Calculated properties

formula  system  functional  remark  monolayer thickness (from the uncoated surface's top atom to the molecules', not counting H) [Å]
bare Pd(111)  ordered monolayer of the thiol C10H5F17S (R-SH → RS* + ½ H2, R = 1H,1H,2H,2H-perfluorodecyl), 3.05 molecules per nm², 1 per cell  rev-vdW-DF2  this kind of calculation missed its lab check; r2SCAN+rVV10's magnetism here may be an artefact  12.1
pristine (111) facet of Pt  ordered monolayer of the thiol C7H8S (R-SH → RS* + ½ H2, R = benzyl), 5 molecules/nm², 2 per cell  rev-vdW-DF2  this kind of calculation missed its lab check  7.2
pristine (111) facet of Au  ordered monolayer of C6H6O (R-OH → RO* + ½ H2, R = phenyl), 4.58 molecules/nm², 2 per cell  rev-vdW-DF2  this kind of calculation missed its lab check; without the herringbone reconstruction  5.6
uncovered (110) surface of GeO2 with the rutile structure  ordered monolayer of the amine C10H6F17N (R-NH2 → RNH2*, R = 1H,1H,2H,2H-perfluorodecyl), 2.8 molecules/nm², 1 per cell  rev-vdW-DF2  this kind of calculation missed its lab check; sensitive to the slab's thickness  10.6
hydrogen-terminated silicon (110) surface with a single hydrogen atom on every outermost silicon atom  ordered monolayer of the alkene C14H28 (Si-H* + R-CH=CH2 → Si-CH2CH2R*, R = dodecyl), 4.79 molecules/nm², 2 per cell  rev-vdW-DF2  this kind of calculation missed its lab check  15.6
bare Ta(110)  ordered monolayer of the phosphonic acid C6H7O3P (R-PO(OH)2 → RPO3H* + ½ H2, R = phenyl), 4.35 molecules per nm², 2 per cell  rev-vdW-DF2  this kind of calculation missed its lab check; a ring has leant over, and binds through its carbons; a proton has passed between the heads, so the equation gives their average form  5.3
uncovered (110) surface of SnO2 with the rutile structure  ordered monolayer of the thiol C11H24S (R-SH → RS* + H*, R = undecyl, H* on a surface anion), 3.11 molecules/nm², 2 per cell  rev-vdW-DF2  this kind of calculation missed its lab check; sensitive to the slab's thickness  8.5
clean MgO(100) surface  ordered monolayer of the sulfonic acid C6H6O3S (R-SO3H → RSO3* + H*, R = phenyl, H* on a surface anion), 3.79 molecules/nm², 2 per cell  rev-vdW-DF2  this kind of calculation missed its lab check  7.1
bare Ru(10-10)  ordered monolayer of the amine C12H27N (R-NH2 → RNH2*, R = dodecyl), 4.36 molecules per nm², 1 per cell  rev-vdW-DF2  this kind of calculation missed its lab check  14.1
clean anatase TiO2(101) surface  ordered monolayer of the carboxylic acid C8H8O2 (R-COOH → RCOO* + H*, R = benzyl, H* on a surface anion), 3.45 molecules/nm², 2 per cell  rev-vdW-DF2  this kind of calculation missed its lab check  5.8
clean NiAl(110) surface  ordered monolayer of the thiol C12H23F3S (R-SH → RS* + ½ H2, R = 12,12,12-trifluorododecyl), 4.33 molecules/nm², 1 per cell  rev-vdW-DF2  this kind of calculation missed its lab check  14.9
pristine (111) facet of Rh  ordered monolayer of C6H6O (R-OH → RO* + ½ H2, R = phenyl), 4.02 molecules/nm², 2 per cell  rev-vdW-DF2  this kind of calculation missed its lab check; a ring has leant over, and binds through its carbons  3.9
bare Ir(111)  ordered monolayer of the phosphonic acid C11H23O3P (R-PO(OH)2 → RPO3H* + ½ H2, R = undec-10-enyl), 3.93 molecules per nm², 1 per cell  rev-vdW-DF2  this kind of calculation missed its lab check  12.6
bare WC(0001), ending in W  ordered monolayer of the amine C8H19N (R-NH2 → RNH2*, R = octyl), 5.47 molecules per nm², 2 per cell  rev-vdW-DF2  this kind of calculation missed its lab check  11.7
bare tetragonal SrTiO3(001), SrO-ended  ordered monolayer of the alcohol C12H26O (R-OH → RO* + H*, R = dodecyl, H* on a surface anion), 4.95 molecules per nm², 3 per cell  rev-vdW-DF2  this kind of calculation missed its lab check  14.7
hydroxylated α-quartz SiO2(0001) (9.7 geminal silanols/nm²)  ordered monolayer of the aminosilane C10H16F9NSi (O-H* + R-SiMe2(NMe2) → O-SiMe2R* + HNMe2, R = 1H,1H,2H,2H-perfluorohexyl), 2.44 molecules/nm², 2 per cell  rev-vdW-DF2  this kind of calculation missed its lab check  8.7